Simulation summary

formula  space group  case  theory  remark  energy of substitution [eV]
BiTaO₄  #30  Sb_Bi, on 1 of 4 sublattice sites  r²SCAN  -  0.38
Rb2AuCl  R-3m  Br substituting for Cl, 1 in 7  PET-OMat-S (machine-learned potential)  -  0.43
Ti₆AuGa₅  #71  Ta_Ti (next to 2 Au, 6 Ga and 4 Ti), on 1 of 18 sublattice sites  GGA-PBEsol  -  0.58
zinc-blende AlAs  #216  Pb_Al, on 1 of 27 sublattice sites  GGA-PBEsol  doubtful  2.02